Si0.5Ge0.5(100)-(2×1):H (one H per dimer atom), etch step F2(g) → F (on a further Si) + F (on the site's own Si), with the surface's Ge-Si (the named bond) parted, and Ge-H formed (the first reaction of F2 near the Si-Ge back bond of (*Ge)2(*GeH)SiH), near the site: one Ge that starts bonded to Si at 2.39, Si at 2.40, Si at 2.44 and Ge at 2.45 Å, 1.22 nm² cell | RPBE//r2SCAN+rVV10 (remark: not checked against measurements; one random arrangement of the alloy) | reaction energy from separated reactants to product: -5.16 eV
reaction Rh(Me-amd)(CO)2* → Rh(CH3NC(CH3)NCH2)(CO)2* + H* on Rh(111), Me-amd: N,N'-dimethylacetamidinate | RPBE//rev-vdW-DF2 (remark: a ligand is bound by another atom than usual) | forward barrier Ea,fwd, referenced to the adsorbed reactant: 0.42 eV
CH3CH(CH2)CH3/D0_23-ZrAl3(110) (Al-terminated) | RPBE//rev-vdW-DF2 (remark: the same calculation in rev-vdW-DF2 missed its lab check) | ΔEf [CH4(g)/H2(g) reference]: 3.08 eV
amorphous In-Ga-O with In:Ga = 1:2, O atom (bonded to 2 In and 1 Ga; 2.30 Å from the defect) at interstitial H (charge +1; as a hydroxyl; nearest metals Ga at 2.4 Å, In at 2.6 Å, Ga at 3.1 Å, Ga at 3.2 Å and In at 3.2 Å) | r2SCAN (remark: such values missed their lab check; a learned potential made the glass; includes a lasting rearrangement of the glass) | NQCC C_Q for ¹⁷O: 5.61 MHz | electric-field-gradient (EFG) asymmetry η: 0.44
amorphous In-Ga-Zn-O (In:Ga:Zn = 1:3:6), O atom (of a hydroxyl; neighbours Ga at 1.93 Å (which has 4 O), Zn at 2.09 Å (4 O); H at 0.971 Å; 0.97 Å from the defect) at interstitial H (charge +1; as a hydroxyl; nearest metals Ga at 2.5 Å, Zn at 2.6 Å, In at 3.0 Å, Zn at 3.0 Å and Zn at 3.1 Å) | HSE06 ΔSCF on r2SCAN geometries (remark: a learned potential made the glass; without the cell's charged background, about 0.2 eV higher per unit of positive charge) | core-electron binding energy shift ΔCEBE of O 1s from the O mean in the defect-free film: 2.15 eV
amorphous In-Ga-Zn-O (In:Ga:Zn = 3:2:1), O atom (of a hydroxyl; neighbours Ga at 1.96 Å (which has 4 O), In at 2.17 Å (6 O); H at 0.973 Å; 0.97 Å from the defect) at interstitial H (charge -1; as a hydroxyl; nearest metals Ga at 2.5 Å, In at 2.6 Å, Zn at 2.6 Å, Zn at 3.0 Å and In at 3.1 Å) | LAK ΔSCF on r2SCAN geometries (remark: a learned potential made the glass; it may ionize in a larger cell; metals trap two of the electrons, and in HSE06 such forms are almost never as stable as charge +1; includes a lasting rearrangement of the glass; without the cell's charged background, about 0.2 eV higher per unit of positive charge) | core-electron binding energy shift ΔCEBE of O 1s from the O mean in the defect-free film: 1.93 eV
wurtzite GaN, B_{Ga}–Mn_{Ga} pair, charge 0, C1 symmetry, local vibrational mode: the highest of 9 | HSE06 at r2SCAN's lattice (remark: may lie within the host's longitudinal optical band) | harmonic wavenumber ν̃: 796 cm-1
amorphous In-Ga-Zn-O (In:Ga:Zn = 2:3:1), In atom (bonded to 5 O; 3.65 Å from the defect) at an O vacancy (charge +2; the missing O was bonded to 2 In and 2 Ga; nearest metals Ga at 2.1 Å, In at 2.3 Å, Ga at 2.4 Å, In at 2.7 Å and Ga at 3.3 Å) | HSE06 on r2SCAN geometries (remark: such values missed their lab check, which had only other elements; a learned potential made the glass) | ¹¹⁵In quadrupolar coupling constant C_Q: 276 MHz
HfO2/Si(001) interface, O atom (bonded to 1 P at 1.66 Å and 1 Si at 1.68 Å with an angle of 148°; bonded to the added P; at the interface) at a Si dangling bond (backed by two Si and one O) with P in place of the Si (charge 0; 0.4 Å into the Si from the interface) in a stack | r2SCAN ΔSCF on HSE06 geometries (remark: atoms' shifts narrowly missed their lab check; one small model of the interface) | core-level shift (CLS) of O 1s from its mean binding energy inside the pristine (defect-free) amorphous HfO2: 1.18 eV
hexagonal Ti (P63/mmc, No. 194) | RPBE on rescaled r2SCAN geometries (remark: not checked against measurements) | area-normalised bulk conductance in the ballistic limit ([11-20] direction, 300 K): 0.620 ×10¹⁵ S/m²
SiH3CH3 adsorbed on Co/Si-terminated CoSi(100) precovered with 1.3 iPr-amd per nm², 1.56 nm² cell, iPr-amd: N,N'-diisopropylacetamidinate | r2SCAN+rVV10//rev-vdW-DF2 (remark: the same calculation in rev-vdW-DF2 missed its lab check on clean surfaces; it may split as it lands; the slab's lower magnetic state isn't used) | Ead (negative = bound): -1.39 eV
single Co atom adsorbed on a pseudomorphic Nb bilayer on Ta(110) | transition-state theory on RPBE with r2SCAN+rVV10's prefactor (remark: not checked against measurements; functionals disagree on its spin; the added element's arrangement is assumed) | hopping rate per path in the easiest direction at 25 °C: 750000 s⁻¹ | hopping rate per path in the easiest direction at 100 °C: 1.4e+07 s⁻¹ | hopping rate per path in the easiest direction at 250 °C: 4.1e+08 s⁻¹ | hopping rate per path in the easiest direction at 400 °C: 2.7e+09 s⁻¹
amorphous In-Ga-Zn-O (In:Ga:Zn = 3:1:1), In atom (neighbours O at 2.02, 2.08, 2.14 and 2.27 Å; nearest metal In at 3.11 Å; 3.53 Å from the defect) at an O vacancy (charge +2; the missing O was bonded to 2 In and 2 Zn; nearest metals In at 2.0 Å, In at 2.2 Å, Zn at 2.6 Å, Zn at 2.9 Å and Zn at 3.1 Å) | LAK ΔSCF on r2SCAN geometries (remark: not checked against measurements; a learned potential made the glass; includes a lasting rearrangement of the glass; without the cell's charged background, about 0.2 eV higher per unit of positive charge) | core-electron binding energy shift ΔCEBE of In 3d from the In mean in the defect-free film: 0.97 eV
amorphous Ga2O3, Ga atom (bonded to 4 O; to 5 O without the defect; 2.28 Å from the defect) at an O vacancy holding two H (charge +2; as one H on metal and a hydroxyl; the missing O was bonded to 3 Ga; nearest metals Ga at 1.8 Å, Ga at 1.9 Å, Ga at 2.3 Å, Ga at 3.0 Å and Ga at 3.7 Å) | HSE06 on r2SCAN geometries (remark: such values missed their lab check; a learned potential made the glass) | ⁷¹Ga quadrupole coupling C_Q (eQV_zz/h): 10.1 MHz
initially bare Ge(100), with buckled dimers (p(2×2)), then modified (added Cl: 6.3 per nm²), recoil ejection of Cl from the surface, kick along the outward normal to the Cl atom, which has 1 Cl-Ge bond to the surface and is outermost, 1.28 nm² cell at 0 K | HSE06 on r2SCAN geometries (remark: the same calculation in r2SCAN missed its lab check on differences between elements' cohesive energies) | neutral Cl removal energy at frozen geometry: 3.50 eV
the reaction CH3C(CH)OH* → CH3C(CH)O* + H* on Al/Cu-terminated η2-CuAl(001) (axes b < c < a) | harmonic transition-state theory on optB88-vdW//rev-vdW-DF2 (remark: the same calculation in rev-vdW-DF2 missed its lab check on barriers) | base-10 logarithm of the forward reaction rate constant in s⁻¹ at 200 °C: 10.7 | base-10 logarithm of the forward reaction rate constant in s⁻¹ at 300 °C: 11.2 | base-10 logarithm of the forward reaction rate constant in s⁻¹ at 400 °C: 11.5 | log10 kb (s⁻¹ per site, unit coverages) at 300 °C: 0.2